Within DD-RSH-CAM with spin-orbit coupling, Sb2Si3O9 [P63/m] is found to have a computed E_g^dir − E_g (DD-RSH-CAM) of 0.28 eV.
Within r²SCAN, UNi4In [F-43m] is found to have a theoretical density of 11.36 g/cc, an energy above the convex hull of competing phases of 1 meV/atom, a cohesive energy of 4.65 eV per atom and a DOS at E_F of 0.96 per eV per atom.
Within r2SCAN+rVV10, NiTe [R-3m] (remark: with most of the surface rearranged) is found to have a Wulff shape elongation of 1, a Wulff shape flatness of 1.78, a surface area fraction of the dominant form on the equilibrium crystal shape of 44 %, a weighted surface energy of the Wulff shape of 0.45 J/m², an E_f of a 5 nm nanoparticle of -0.100 eV per atom and an ECS sphericity of 0.86.
MnFe2Sn3 [Cmmm] was studied in r²SCAN, where its mean formation energy of a set of vacancies equals 1.08 eV.
The (010) face of HfZrIr [Fmmm] was studied in r²SCAN, where its specific surface energy equals 2.00 J/m².
Within r²SCAN, LiAg3 [Pm-3m] is found to have a shear modulus G of 25 GPa and an elastic modulus (E) of 67 GPa.
The (10-12) surface of CaZnPb [P63mc] was studied in r²SCAN, where its specific surface energy equals 0.73 J/m².
MgIn2Te2Se2 [P-3m1] was studied in HSE06+D3, where its ΔH_f equals -0.74 eV per atom.
Within HSE06, Sc2SnTe4 [C2/m] is found to have a computed min. direct gap of 1.00 eV and a computed E_gap with SO coupling of 0.27 eV.
Within r²SCAN, MgNi4Zn8 [I4/mmm] is found to have a net magnetization of 0.00 Bohr magnetons per atom.
Within r²SCAN, the (100) face of In3GaSb4 [P-43m] (remark: on (100), next to In and Sb) is found to have a dissociative adsorption barrier of gas-phase H2 (r2SCAN) of 0.913 eV, a r2SCAN dissociative adsorption energy of H2 (adjacent fragments) of 0.33 eV and an energy of the H2 dissociation transition state with the r2SCAN functional of 0.91 eV.
Within the study of a defect (r2SCAN+rVV10, along one configuration coordinate), Sb at the Te position (Sb_Te) in MgHgTe2 [R3m] is found to have a room-temperature spectral width of the acceptor emission of 0.18 eV.